Computed values

Crystal, Symmetry, System, Theory, Remark, Result
ordered InSe₀.₅S₀.₅, No. 186, "2D sheet, 1L", HSE06@PBE, doubtful, ionization potential (IP) 6.56 eV
CaC2-type BaO₂(001), -, 13.5 Å thick layer, LAK, -, E_vac − E_CBM 1.77 eV
TiSi, -, "thin film exposing the (001) face, approx. thickness 10 Å, Al instead of the outermost Si", GGA-PBE, -, total magnetic moment per atom 0.16 μB/atom
WTiSi₄, No. 22, -, rev-vdW-DF2, doubtful: it includes the strain energy of another functional's geometry, formation energy -0.38 eV per atom
MoWC₂S₂(010), No. 8, 3.7 Å thick layer, LDA, -, average nearest-neighbor distance ⟨d_NN⟩ 1.877 angstrom; film thickness t from the outermost nuclear positions 4.055 angstrom; shortest interatomic distance d_min 1.376 angstrom
W₂NbSiGe₅(010), No. 8, 9.3 Å thick layer, r²SCAN, -, E_vac − E_F 4.26 eV
BiSbS₃, No. 160, "2D sheet, number of layers: 2", LDA, doubtful, E_vac − E_CBM 5.54 eV
PbSi₂Ge₃(010), No. 44, 6.1 Å thick layer, GGA-PBE, -, E_vac − E_F 4.55 eV